DFT results

compound & case & functional & remark & result \\
\hline
the reaction AlI* → Al* + I* on Al/Ni-terminated NiAl(110) precovered with 3.2 I per nm² & 0.94 nm² cell & harmonic transition-state theory on RPBE//rev-vdW-DF2 & the barrier may be too high, as the path starts above the reactants' lowest state; an earlier saddle may be higher & log10 of the forward rate constant in s⁻¹ (200 °C) -6.4; log10 of the forward rate constant in s⁻¹ (300 °C) -3.0; log10 of the forward rate constant in s⁻¹ (400 °C) -0.6; log10 of the backward rate constant in s⁻¹ (300 °C, per site at unit coverages) 5.1 \\
scission of chemisorbed CH$_3$NH into adsorbed CH$_3$ and adsorbed NH on CsCl-type RuSi(110) with Ru/Si termination & - & harmonic transition-state theory on rev-vdW-DF2 & this method missed its lab check on barriers & log10 of the forward rate constant in s⁻¹ (200 °C) -4.4; log10 of the forward rate constant in s⁻¹ (300 °C) -1.3; log10 of the forward rate constant in s⁻¹ (400 °C) 0.9; log10 of the backward rate constant in s⁻¹ (300 °C, per site at unit coverages) -3.1 \\
surface reaction CHCCHCHCHC_ads → CCHCHCHC_ads + CH_ads over Ir(111) & - & harmonic transition-state theory on optB88-vdW//rev-vdW-DF2 & the same calculation in rev-vdW-DF2 missed its lab check on barriers & log10 of the forward rate constant in s⁻¹ (200 °C) 4.9; log10 of the forward rate constant in s⁻¹ (300 °C) 6.5; log10 of the forward rate constant in s⁻¹ (400 °C) 7.7; log10 of the backward rate constant in s⁻¹ (300 °C, per site at unit coverages) 0.1 \\
elementary step *AlI + *H → *Al + *HI on the Al-terminated (110) surface of Al$_3$Ti & - & harmonic transition-state theory on RPBE//rev-vdW-DF2 & only an estimate, as no saddle converged & log10 of the forward rate constant in s⁻¹ (200 °C, per site at unit coverages) -7.6; log10 of the forward rate constant in s⁻¹ (300 °C, per site at unit coverages) -3.9; log10 of the forward rate constant in s⁻¹ (400 °C, per site at unit coverages) -1.3; log10 of the backward rate constant in s⁻¹ (300 °C, per site at unit coverages) 7.8 \\
the reaction TiCpCl* → TiCl* + (Cp)* on Si-terminated C54-TiSi2(111) & - & harmonic transition-state theory on optB88-vdW//rev-vdW-DF2 & the same calculation in rev-vdW-DF2 missed its lab check on barriers; the saddle is mainly another motion than the bond's breaking & log10 of the forward rate constant in s⁻¹ (200 °C) 0.4; log10 of the forward rate constant in s⁻¹ (300 °C) 2.7; log10 of the forward rate constant in s⁻¹ (400 °C) 4.3 \\
MoO(OH)Br$_2$(ads) → MoO$_2$Br$_2$(ads) + H(ads) on the Mo(321) surface & - & harmonic transition-state theory on rev-vdW-DF2 & this method missed its lab check on barriers & log10 of the forward rate constant in s⁻¹ (200 °C) 8.7; log10 of the forward rate constant in s⁻¹ (300 °C) 9.4; log10 of the forward rate constant in s⁻¹ (400 °C) 10.0; log10 of the backward rate constant in s⁻¹ (300 °C, per site at unit coverages) -0.3 \\
elementary step BHOCH(CH$_2$N(CH$_3$)$_2$)(CH$_3$)* → BOCH(CH$_2$N(CH$_3$)$_2$)(CH$_3$)* + H* on the (111) surface of copper & - & harmonic transition-state theory on RPBE//rev-vdW-DF2 & - & log10 of the forward rate constant in s⁻¹ (200 °C) 9.9; log10 of the forward rate constant in s⁻¹ (300 °C) 10.5; log10 of the forward rate constant in s⁻¹ (400 °C) 11.0; log10 of the backward rate constant in s⁻¹ (300 °C, per site at unit coverages) 9.8 \\
the reaction Ti(CH3)Cl3* + AlI2* → Ti(CH3)Cl2* + AlClI2* on Al-terminated γ-TiAl(110) & - & harmonic transition-state theory on optB88-vdW//rev-vdW-DF2 & the same calculation in rev-vdW-DF2 missed its lab check on barriers & log10 of the forward rate constant in s⁻¹ (200 °C, per site at unit coverages) 8.5; log10 of the forward rate constant in s⁻¹ (300 °C, per site at unit coverages) 9.3; log10 of the forward rate constant in s⁻¹ (400 °C, per site at unit coverages) 9.9; log10 of the backward rate constant in s⁻¹ (300 °C, per site at unit coverages) 12.1 \\
on Ru(10$\bar{1}$1), the step BH$_2$OC(CH$_3$)(CHC(CH$_3$)(O))(a) → acac(a) + BH$_2$(a) & acac: acetylacetonate & harmonic transition-state theory on r2SCAN+rVV10//rev-vdW-DF2 & the same calculation in rev-vdW-DF2 missed its lab check on barriers & log10 of the forward rate constant in s⁻¹ (200 °C) 4.4; log10 of the forward rate constant in s⁻¹ (300 °C) 5.8; log10 of the forward rate constant in s⁻¹ (400 °C) 6.9; log10 of the backward rate constant in s⁻¹ (300 °C, per site at unit coverages) 1.0; log10 of the reaction probability per collision from the gas (300 °C) 0.0 \\
Al(CH$_3$)Cl$_2$* dissociation to Al(CH$_3$)Cl* + Cl* on the CoAl(110) surface exposing both Al and Co & - & harmonic transition-state theory on optB88-vdW//rev-vdW-DF2 & the same calculation in rev-vdW-DF2 missed its lab check on barriers; the saddle is mainly another motion than the bond's breaking & log10 of the forward rate constant in s⁻¹ (200 °C) 12.1; log10 of the forward rate constant in s⁻¹ (300 °C) 12.1; log10 of the forward rate constant in s⁻¹ (400 °C) 12.1; log10 of the backward rate constant in s⁻¹ (300 °C, per site at unit coverages) 9.2; log10 of the reaction probability per collision from the gas (300 °C) 0.0 \\
MoNF$_2$* dissociation to MoF$_2$* and N* on β-Mo$_2$N(001) (Mo/N termination) & - & harmonic transition-state theory on RPBE//rev-vdW-DF2 & the saddle has no imaginary mode on a rigid slab; the barrier may be too low, as DFT didn't follow the whole path & log10 of the forward rate constant in s⁻¹ (200 °C) -0.4; log10 of the forward rate constant in s⁻¹ (300 °C) 2.0; log10 of the forward rate constant in s⁻¹ (400 °C) 3.7; log10 of the backward rate constant in s⁻¹ (300 °C, per site at unit coverages) 3.3 \\
CH$_3$CH$_2$OH(ads) → CH$_3$CH$_2$O(ads) + H(ads) on the Co(0001) surface & - & harmonic transition-state theory on RPBE//rev-vdW-DF2 & - & log10 of the forward rate constant in s⁻¹ (200 °C) 5.1; log10 of the forward rate constant in s⁻¹ (300 °C) 6.5; log10 of the forward rate constant in s⁻¹ (400 °C) 7.4; log10 of the backward rate constant in s⁻¹ (300 °C, per site at unit coverages) 1.6; log10 of the reaction probability per collision from the gas (300 °C) -10.8 \\
the reaction cyclo[CH(SiCl2)CHCHCHCH]* → (Cp)* + SiCl2* on Ni/Si-terminated NiSi(111) & - & harmonic transition-state theory on rev-vdW-DF2 & this method missed its lab check on barriers; the barrier may be too low, as DFT didn't follow the whole path & log10 of the forward rate constant in s⁻¹ (200 °C) 6.9; log10 of the forward rate constant in s⁻¹ (300 °C) 8.0; log10 of the forward rate constant in s⁻¹ (400 °C) 8.8; log10 of the backward rate constant in s⁻¹ (300 °C, per site at unit coverages) 5.7 \\
the reaction SiI3OC(CH3)(CHC(CH3)(O))* → acac* + SiI3* on Co/Si-terminated CoSi(100) & acac: acetylacetonate & harmonic transition-state theory on optB88-vdW//rev-vdW-DF2 & the same calculation in rev-vdW-DF2 missed its lab check on barriers; a lower, chelated state may have been missed; only an estimate, as no saddle converged; further bonds break past the saddle & log10 of the forward rate constant in s⁻¹ (200 °C) 7.6; log10 of the forward rate constant in s⁻¹ (300 °C) 8.8; log10 of the forward rate constant in s⁻¹ (400 °C) 9.6 \\
reaction NH* + O* → OH* + N* on Al-terminated θ-CuAl2(001) & - & harmonic transition-state theory on RPBE//rev-vdW-DF2 & - & log10 of the forward rate constant in s⁻¹ (200 °C, per site at unit coverages) -6.3; log10 of the forward rate constant in s⁻¹ (300 °C, per site at unit coverages) -2.9; log10 of the forward rate constant in s⁻¹ (400 °C, per site at unit coverages) -0.5; log10 of the backward rate constant in s⁻¹ (300 °C, per site at unit coverages) 7.7 \\
the reaction CCHCHCO* → CHCHC* + CO* on Ni(111) & - & harmonic transition-state theory on r2SCAN+rVV10//rev-vdW-DF2 & the same calculation in rev-vdW-DF2 missed its lab check on barriers & log10 of the forward rate constant in s⁻¹ (200 °C) 8.5; log10 of the forward rate constant in s⁻¹ (300 °C) 9.4; log10 of the forward rate constant in s⁻¹ (400 °C) 9.9; log10 of the backward rate constant in s⁻¹ (300 °C, per site at unit coverages) 3.4 \\
CH$_2$N(ads) → HCN(ads) + H(ads) on the W(110) surface & - & harmonic transition-state theory on rev-vdW-DF2 & this method missed its lab check on barriers & log10 of the forward rate constant in s⁻¹ (200 °C) 10.4; log10 of the forward rate constant in s⁻¹ (300 °C) 10.9; log10 of the forward rate constant in s⁻¹ (400 °C) 11.3; log10 of the backward rate constant in s⁻¹ (300 °C, per site at unit coverages) 2.5 \\
CH$_3$CH(CH$_3$)NCHCNC(CH$_3$)CH$_3$(a) → CH$_3$CH(CH$_3$)NCHCNC(CH$_2$)CH$_3$(a) + H(a) on the Si-terminated (111) face of NiSi$_2$ & - & harmonic transition-state theory on r2SCAN+rVV10//rev-vdW-DF2 & the same calculation in rev-vdW-DF2 missed its lab check on barriers & log10 of the forward rate constant in s⁻¹ (200 °C) 6.6; log10 of the forward rate constant in s⁻¹ (300 °C) 7.9; log10 of the forward rate constant in s⁻¹ (400 °C) 8.8; log10 of the backward rate constant in s⁻¹ (300 °C, per site at unit coverages) 4.1 \\
the reaction NH3* + I* → NH2* + HI* on Si-terminated NbSi2(10-12) & - & harmonic transition-state theory on optB88-vdW//rev-vdW-DF2 & the same calculation in rev-vdW-DF2 missed its lab check on barriers & log10 of the forward rate constant in s⁻¹ (200 °C, per site at unit coverages) -0.2; log10 of the forward rate constant in s⁻¹ (300 °C, per site at unit coverages) 2.0; log10 of the forward rate constant in s⁻¹ (400 °C, per site at unit coverages) 3.6; log10 of the backward rate constant in s⁻¹ (300 °C, per site at unit coverages) 8.8 \\
reaction MoCl* → Mo* + Cl* on Mo/Si-terminated tetragonal MoSi2(110) & - & harmonic transition-state theory on r2SCAN+rVV10//rev-vdW-DF2 & the same calculation in rev-vdW-DF2 missed its lab check on barriers & log10 of the forward rate constant in s⁻¹ (200 °C) 2.2; log10 of the forward rate constant in s⁻¹ (300 °C) 4.0; log10 of the forward rate constant in s⁻¹ (400 °C) 5.2; log10 of the backward rate constant in s⁻¹ (300 °C, per site at unit coverages) 11.2 \\
the reaction TiNI* + H* → TiN* + HI* on N/Ti-terminated TiN(100) & - & harmonic transition-state theory on RPBE//rev-vdW-DF2 & no saddle, and the path may rise further & log10 of the forward rate constant in s⁻¹ (200 °C, per site at unit coverages) -10.8; log10 of the forward rate constant in s⁻¹ (300 °C, per site at unit coverages) -6.4; log10 of the forward rate constant in s⁻¹ (400 °C, per site at unit coverages) -3.6; log10 of the backward rate constant in s⁻¹ (300 °C, per site at unit coverages) 13.1 \\
H loss from cyclo[CH$_2$CH$_2$CH$_2$CH$_2$CH$_2$CH$_2$CH$_2$CH]* to the surface, giving cyclo[CH$_2$CH$_2$CH$_2$CH$_2$CH$_2$CH$_2$CHCH]* + H*, on Rh(111) & - & harmonic transition-state theory on optB88-vdW//rev-vdW-DF2 & the same calculation in rev-vdW-DF2 missed its lab check on barriers & log10 of the forward rate constant in s⁻¹ (200 °C) 9.3; log10 of the forward rate constant in s⁻¹ (300 °C) 10.0; log10 of the forward rate constant in s⁻¹ (400 °C) 10.5; log10 of the backward rate constant in s⁻¹ (300 °C, per site at unit coverages) 4.8 \\
dissociation of adsorbed AlH$_2$(N(CH$_3$)$_3$) into adsorbed AlH(N(CH$_3$)$_3$) and an adsorbed H atom on the Al/Sc-terminated (111) surface of Al$_3$Sc & - & harmonic transition-state theory on r2SCAN+rVV10//rev-vdW-DF2 & the same calculation in rev-vdW-DF2 missed its lab check on barriers & log10 of the forward rate constant in s⁻¹ (200 °C) 9.9; log10 of the forward rate constant in s⁻¹ (300 °C) 10.5; log10 of the forward rate constant in s⁻¹ (400 °C) 10.8; log10 of the backward rate constant in s⁻¹ (300 °C, per site at unit coverages) 9.5 \\
the reaction SiBr3I* → SiBr3* + I* on Si-terminated tetragonal WSi2(112) & - & harmonic transition-state theory on optB88-vdW//rev-vdW-DF2 & the same calculation in rev-vdW-DF2 missed its lab check on barriers; an adsorbate has partly split & log10 of the forward rate constant in s⁻¹ (200 °C) 8.8; log10 of the forward rate constant in s⁻¹ (300 °C) 9.4; log10 of the forward rate constant in s⁻¹ (400 °C) 9.8 \\
AlFI$_3$* dissociation to AlFI$_2$* + I* on the IrAl(110) surface exposing both Al and Ir & - & harmonic transition-state theory on r2SCAN+rVV10//rev-vdW-DF2 & the same calculation in rev-vdW-DF2 missed its lab check on barriers; a bond is so stretched that an adsorbate may be little more than its pieces; the saddle has no imaginary mode on a rigid slab; the barrier may be too low, as DFT didn't follow the whole path & log10 of the forward rate constant in s⁻¹ (200 °C) 11.6; log10 of the forward rate constant in s⁻¹ (300 °C) 11.7; log10 of the forward rate constant in s⁻¹ (400 °C) 11.8 \\
formation of Al(N(CH$_3$)$_2$)* and Cl* from Al(N(CH$_3$)$_2$)Cl* on the Al-terminated (100) facet of RuAl & - & harmonic transition-state theory on r2SCAN+rVV10//rev-vdW-DF2 & the same calculation in rev-vdW-DF2 missed its lab check on barriers & log10 of the forward rate constant in s⁻¹ (200 °C) 5.2; log10 of the forward rate constant in s⁻¹ (300 °C) 6.5; log10 of the forward rate constant in s⁻¹ (400 °C) 7.4; log10 of the backward rate constant in s⁻¹ (300 °C, per site at unit coverages) 10.2 \\
CHCHCHC* decomposition to CHCHC* and CH* over the Si-terminated (210) facet of TiSi (lattice parameters ordered b < c < a) & - & harmonic transition-state theory on r2SCAN+rVV10//rev-vdW-DF2 & the same calculation in rev-vdW-DF2 missed its lab check on barriers & log10 of the forward rate constant in s⁻¹ (200 °C) -5.0; log10 of the forward rate constant in s⁻¹ (300 °C) -1.8; log10 of the forward rate constant in s⁻¹ (400 °C) 0.5; log10 of the backward rate constant in s⁻¹ (300 °C, per site at unit coverages) 1.7 \\